Simulation summary

| Crystal | Functional | Remark | d(ad–S), shortest, most stable site [Å] | Adatom z coordinate at its ground-state site, with the clean surface's topmost atom at z = 0 [Å] | net Bader charge at the lowest-energy adsorption site [e] | Unsigned Hirshfeld spin moment of the adatom in its ground-state adsorption site [μB] |
|---|---|---|---|---|---|---|
| a single Cr adatom on monolayer 1T-HfS2 | r2SCAN+rVV10 | may depend on the cell and k-mesh | 2.33 | 0.92 | 0.97 | 4.01 |